{"compound": "Zr4CoNi3Bi4", "space_group": "P-43m", "method": "r2SCAN", "average DOS within approximately ±0.4 eV of the Fermi level [states/eV per atom]": 0.599, "Voigt–Reuss–Hill shear modulus [GPa]": 55.32, "aggregate Young's modulus Y (VRH) [GPa]": 143.6, "Poisson's ratio from the Hill-averaged bulk and shear moduli": 0.298, "longitudinal wave velocity of the polycrystalline aggregate [km/s]": 4.411, "transverse sound velocity vt of the polycrystalline aggregate [km/s]": 2.367}
{"compound": "barium zinc gallium phosphide (BaZn₂GaP)", "space_group": "No. 107", "system": "Ga_Zn⁰ center, 25-atom cell", "method": "HSE06", "average DOS within approximately ±0.4 eV of the Fermi level [states/eV per atom]": 0.137}
{"compound": "intermetallic LaRhZn₁₁", "space_group": "No. 2", "system": "V_Zn⁰ center (next to 2 La, 1 Rh and 9 Zn), 26-atom cell", "method": "r2SCAN", "average DOS within approximately ±0.4 eV of the Fermi level [states/eV per atom]": 0.384}
{"compound": "Ti2MnIr2NiAl2", "space_group": "P-4m2", "system": "neutral Mn-on-Ir antisite (site 2 of 2), 32-atom cell", "method": "LDA", "average DOS within approximately ±0.4 eV of the Fermi level [states/eV per atom]": 0.577, "spin polarization P close to the Fermi level [%]": -13.71, "net magnetic moment of the simulation cell (spin only) [Bohr magnetons]": 1.305, "maximum local spin moment [Bohr magnetons]": 0.721}
{"compound": "pašavaite (Pb₂Pd₃Te₂)", "system": "Pt_Pd center (9-fold site), 1 in 12", "method": "SCAN", "average DOS within approximately ±0.4 eV of the Fermi level [states/eV per atom]": 0.306}
{"compound": "Nb3W2Mo2", "space_group": "Fmmm", "method": "PBEsol", "average DOS within approximately ±0.4 eV of the Fermi level [states/eV per atom]": 0.617}
{"compound": "intermetallic Pd₃PtZnCd", "space_group": "No. 139", "method": "r2SCAN", "average DOS within approximately ±0.4 eV of the Fermi level [states/eV per atom]": 0.659, "Voigt–Reuss–Hill shear modulus [GPa]": 52.22, "aggregate Young's modulus Y (VRH) [GPa]": 141.8, "Poisson's ratio from the Hill-averaged bulk and shear moduli": 0.357, "longitudinal wave velocity of the polycrystalline aggregate [km/s]": 4.336, "transverse sound velocity vt of the polycrystalline aggregate [km/s]": 2.042}
{"compound": "TaHfSe₃Te", "space_group": "No. 156", "system": "V_Se⁰ center (site 1 of 3), 24-atom cell", "method": "HSE06+D3(BJ)", "average DOS within approximately ±0.4 eV of the Fermi level [states/eV per atom]": 0.393}
{"compound": "NiPt₅GeSi₂", "space_group": "No. 8", "method": "HSE06", "average DOS within approximately ±0.4 eV of the Fermi level [states/eV per atom]": 0.167}
{"compound": "MoTaCN", "space_group": "No. 156", "system": "B_C center (site 2 of 2), 12.5% B", "method": "PBEsol", "average DOS within approximately ±0.4 eV of the Fermi level [states/eV per atom]": 0.346}
{"compound": "strontium gallium silicide (Sr₄GaSi₃)", "space_group": "No. 25", "system": "As_Si center (site 1 of 3), 1 in 12", "method": "AM05", "average DOS within approximately ±0.4 eV of the Fermi level [states/eV per atom]": 0.446}
{"compound": "scandium ruthenium gallium germanide (Sc₃RuGa₃Ge₂)", "space_group": "No. 157", "system": "Scᵢ⁰ center, 54-atom cell", "method": "r2SCAN", "average DOS within approximately ±0.4 eV of the Fermi level [states/eV per atom]": 0.327}